Q: What does transition-state theory on HSE06-D3(BJ)//r2SCAN+rVV10 give for the reaction O-H* + Ru(EtCp)(NC4H4) → O-Ru(EtCp)* + pyrrole (Ru(EtCp)(NC4H4) = (ethylcyclopentadienyl)(pyrrolyl)ruthenium) on amorphous SiO2 with 4.1×10¹⁴ OH/cm² (1.45 nm² slab cell, gas phase at 10 Pa) (remark: r2SCAN+rVV10 missed its lab check on sticking probabilities; a lower path may exist; an upper limit; one patch of a glass that a learned potential made; the slab has a lower form)?
A: The common logarithm of the net per-site reaction rate in s⁻¹ at 150 °C, competition from other reactions ignored is -5.8, the common logarithm of the net per-site reaction rate in s⁻¹ at 250 °C, competition from other reactions ignored is -1.4, the common logarithm of the net per-site reaction rate in s⁻¹ at 350 °C, competition from other reactions ignored is -0.3 and the common logarithm of the net per-site reaction rate in s⁻¹ at 450 °C, competition from other reactions ignored is 0.0.